First-principles data

- Ba2Mn2BiSb3 [Imm2, no. 44]: r2SCAN+rVV10 net magnetic moment 0.00 μB per atom
- Ag2Fe2SeS3 [P21, no. 4], transition: Néel: r2SCAN fit to orders, Monte Carlo Néel temperature by the fit to orders 937 K
- LaAuGa [Pnma, no. 62]: r2SCAN meta-GGA net magnetic moment 0.00 μB per atom
- Cu3Cd(OH)6Cl2 [R-3m]: r2SCAN+rVV10 formation energy -1.03 eV per atom